Calculated properties

| Crystal | Symmetry | Case | Method | Remark | Result |
|---|---|---|---|---|---|
| NbRuAu | Cmcm, no. 63 | neutral antisite gold on the niobium sublattice, 36-atom simulation cell, with respect to the elemental phases | HSE06 | doubtful: it includes the strain energy of another functional's geometry | E$_f$ 1.26 eV |
| Ti$_3$Ir$_2$NiAl$_3$ | P$\bar{6}$2m, no. 189 | gallium substituting for aluminum, on 1 of 9 sublattice sites | HSE06 | - | mean density of states in a window of roughly ±0.4 eV centred on E$_F$ 0.153 states/eV per atom |
| Li$_2$OsCl$_6$ | R$\bar{3}$, no. 148 | - | rVV10 | - | lowest optical-branch frequency at the BZ center (negative for an imaginary mode) 89.99 1/cm |
| Tl$_2$Sn$_2$S$_3$ | C2/c, no. 15 | - | r²SCAN+SOC | - | calculated largest eigenvalue gap in the neighborhood of the Fermi level 0.928 eV; calculated electronic gap between occupied and empty levels 0.928 eV |
| CoNi2Zn | R-3m | (11-20) surface, 3.8 Å film | HSE06 | doubtful: the run may have ended in a false, metastable or unconverged electronic or spin state | work function 3.85 eV |
| Ti4CoAg | P4/mmm | - | MACE-MPA-0 (machine-learned potential) | - | elastic stiffness c44 73.13 GPa; Voigt-Reuss-Hill Poisson ratio ν$_{VRH}$ 0.335; longitudinal wave velocity of the polycrystalline aggregate 5.825 km s⁻¹; v$_t$ (polycrystal) 2.900 km s⁻¹; Debye temperature from elastic wave velocities 385.8 K |
| AuAgF$_6$ | P312, no. 149 | copper substituting for silver, on 1 of 6 sublattice sites | r2SCAN | - | energy of substitution -0.77 eV |
| Hf$_{11}$CdSi$_8$ | I4/m, no. 87 | - | SCAN+rVV10 | - | mean density of states in a window of roughly ±0.4 eV centred on E$_F$ 0.499 states/eV per atom |
| W$_3$Nb$_3$Pt$_2$ | P$\bar{4}$m2, no. 115 | - | PBEsol | - | cell volume per atom 16.1 A^3/atom |
| Sr$_2$MgRh$_4$As$_3$ | C222, no. 21 | ruthenium substituting for rhodium (site 2 of 3), on 1 of 12 sublattice sites | MACE-MPA-0 (machine-learned potential) | - | energy of substitution 0.34 eV |
| LaAuAs | - | slab cut parallel to the (11$\bar{2}$0) plane, ~9 Å thick, indexed on the ordered crystal's axes, outermost Au replaced by Ni | HISS | doubtful: this k-mesh is coarse for a metal | work function 3.05 eV |
| Zr$_4$BN$_3$ | Pm$\bar{3}$m, no. 221 | neutral vacant nitrogen site, 32-atom supercell | PBEsol | - | mean density of states in a window of roughly ±0.4 eV centred on E$_F$ 0.297 states/eV per atom |